First-principles data

| Crystal | Space group | Case | Method | Remark | Result | experiment |
|---|---|---|---|---|---|---|
| orthorhombic ordered In₀.₁₂₅Ga₀.₂₅Al₀.₆₂₅N | Pmm2 | v_N⁰ center (site 2 of 6), 32-atom cell | HSE | doubtful | calculated maximum bandgap in the neighbourhood of the Fermi energy 2.309 eV; total spin moment per cell 0.000 μ_B; highest spin moment of any atom 0.024 μ_B | - |
| hexagonal Al₃ZnMg₃ | P6₃/m | Sn_Al center, 1 in 12 | r2SCAN+SOC | - | DOS within ~0.4 eV of EF 0.369 states/eV per atom | - |
| InAlBSb3 | Imm2 | neutral Al vacancy, 30-atom cell, from the pure elements | HSE | doubtful: it includes the strain energy of another functional's geometry | energy of formation 2.1 eV | - |
| SnZrMg | - | (001)-oriented slab, about 8 Å thick (on the ordered crystal's own axes), with Ge for the outermost Sn | r²SCAN | - | DOS within ~0.2 eV of EF 0.789 states/eV per atom | - |
| rhombohedral SnFe₃Mg₂ | R3̄m | Cd_Mg center, 1 in 8 | r²SCAN | doubtful: it includes the strain energy of another functional's geometry | ΔE_sub 0.4 eV | - |
| tetragonal AuNiTi₂ | P4mm | - | SevenNet-0 (machine-learned potential) | - | lowest q = 0 optical phonon frequency ν_opt (minus sign if imaginary) 88.92 cm⁻¹ | - |
| orthorhombic NiRu₄ | Immm | (001) face, 6.5 Å film | LDA | doubtful: it includes the strain energy of another functional's geometry | surface energy per unit area 3.3 J m⁻² | - |
| monoclinic VP₄ | C2/c | (001) face, 5.4 Å film | PBEsol+DMFT | - | largest screened d-shell local moment in the paramagnetic phase 0.850 μ_B; maximum short-time (τ = 0) d-shell moment 2.035 μ_B; mass enhancement m*/m 1.823 | - |
| AuCu5Sn4Bi2 | P3m1 | Ag substituting for Bi (next to 6 Cu), 1 in 6 | optPBE-vdW | - | ΔE_sub 0.3 eV | - |
| monoclinic ZnNaKO₂ | C2/c | - | HSE | - | calculated Eg^dir 3.396 eV | - |
| trigonal Zn₃CdMg₂S₆ | P31m | - | LDA | - | conduction-band effective mass 0.18 m_e | - |
| cubic Zn₇Ru₉Sb₈ | Fm3̄m | In_Zn center (8-fold site), 1 in 7 | r2SCAN+SOC | - | DOS within ~0.4 eV of EF 0.471 states/eV per atom | - |
| tetragonal VTiGe | I4/mmm | (001) face, 20.8 Å film | GGA-PBEsol | - | DOS within ~0.2 eV of EF 0.762 states/eV per atom | - |
| tetragonal Ni₆SbTe₂ | I4mm | Br_Te center (8-fold site), 1 in 8 | GGA-PBEsol | - | ΔE_sub 1.3 eV | - |
| rhombohedral ordered SrIn₀.₅Ga₁.₅O₄ | R3̄m | - | GGA-PBEsol | - | aggregate compressional wave velocity VP 5.601 km/s; isotropic aggregate VS 2.286 km/s; elastic Debye temperature θD 326.6 K | - |
| rhombohedral NiPtSr₂O₆ | R3̄ | (112̄0) face, 5.6 Å film | HSEsol | - | calculated energy gap 1.2 eV | - |
| tetragonal PdFe₂Ti₃ | P4/mmm | - | MACE-MPA-0 (machine-learned potential) | - | volume 14 Å3/atom | - |
| rock-salt NbC | Fm3̄m | Br_C center, 1 in 16 | SCAN | - | DOS within ~0.4 eV of EF 0.306 states/eV per atom | - |
| tetragonal TaHfC₂ | P4/nmm | - | SG4 | - | DOS within ~0.2 eV of EF 0.271 states/eV per atom | - |
| CsGaBr4 | Pnma | neutral Ga vacancy, 24-atom cell | DD-RSH-CAM | doubtful | calculated maximum bandgap in the neighbourhood of the Fermi energy 3.685 eV | - |
| orthorhombic Ga₂CuSc | Cmcm | (001) face, 9.5 Å film | HSE | - | vacuum work function 4.3 eV | - |
| Sn5GeSe6 | C2/m | (010) surface, 18.7 Å film | MACE-MPA-0 (machine-learned potential) | - | surface energy per unit area 0.2 J m⁻² | - |
| monoclinic ordered GaSe₀.₅S₀.₅ | Cm | - | r2SCAN+D3(BJ)-ATM | - | ΔH_mix relative to GaSe (R3m) and GaS (R3m) 4.916 meV/atom | - |
| Cs2PbCl2Br2 | I4/mmm | (100) surface, 11.2 Å film | HSE | - | mean nearest-neighbour distance 3.052 angstrom; geometric slab thickness excluding atomic radii 8.600 angstrom; smallest interatomic separation 2.689 angstrom | - |
| K2SbBr5 | C2 | (100) surface, 11.8 Å film | GGA-PBEsol | - | calculated energy gap 2.3 eV | - |
| trigonal Bi₂NiAu | P3̄m1 | Bi_Ni⁰ center, 36-atom cell, from the pure elements | HSE | doubtful: it includes the strain energy of another functional's geometry | energy of formation 1.8 eV | - |
| trigonal Zr₂HfS₄Se₂ | P3̄m1 | Se_S⁰ center (next to 3 Zr), 36-atom cell, from the pure elements | mBEEF | doubtful: it includes the strain energy of another functional's geometry | energy of formation 0.5 eV | - |
| Cd3ZnS4 | P-4m2 | Hg substituting for Cd (site 2 of 2), 1 in 12 | r2SCAN+D3(BJ)+SOC | - | ΔE_sub 1.1 eV | - |
| BaAl2O4 | P6322 | - | r²SCAN | - | lattice constant a 5.204 angstrom; length of lattice vector c 8.894 angstrom | a = 5.218 Å (hexagonal, subcell; superstructure doubles a, X-ray diffraction) |
| hexagonal HfGe₂ | P6₂22 | (0001) face, 16.3 Å film | HSE | doubtful: it includes the strain energy of another functional's geometry | surface energy per unit area 1.8 J m⁻² | - |
| orthorhombic V₃C₂ | Cmcm | (010) face, 9.3 Å film | r²SCAN | - | surface energy per unit area 4.0 J m⁻² | - |
| hexagonal Ir₃Ca₅O₁₂ | P6̄2m | H_O center (5-fold site), 1 in 24 | BEEF-vdW | doubtful: it includes the strain energy of another functional's geometry | ΔE_sub 2.4 eV | - |